Computed values

Experiment gives GaN (P63mc) an ionisation energy of 7.5 eV (p-type; sum of electron affinity and band gap).
Q: What does GGA-PBEsol give for the (10-10) GaN surface (13.8 Å thick film)?
A: The valence band maximum below the vacuum level is 5.8 eV.

Q: What does r²SCAN give for the (11-20) surface of Ga5P3As2 [R3m] (7.9 Å film)?
A: The valence band maximum below the vacuum level is 5.4 eV.

Task: estimate the r2SCAN+rVV10 result for the (100) anti-K2NiF4-type Ca4P2O surface (4.5 Å thick film).
Answer: valence band maximum below the vacuum level 3.2 eV

Task: estimate the GGA-PBE result for a sheet of ZrNBr.
Answer: valence band maximum below the vacuum level 6.3 eV

Q: What does HSE give for a sheet of SnS?
A: The valence band maximum below the vacuum level is 4.8 eV.

Q: What does HSE06@PBE give for a sheet of MoWS3Se [Cm] (1 layer thick) (remark: doubtful)?
A: The valence band maximum below the vacuum level is 6.0 eV.

Task: estimate the HSE result for the (001) TeO2 surface [P43212] (7.4 Å thick film).
Answer: valence band maximum below the vacuum level 7.0 eV

Task: estimate the rSCAN result for a sheet of MoSeTe [R3m] (3-layer) (remark: doubtful).
Answer: valence band maximum below the vacuum level 5.6 eV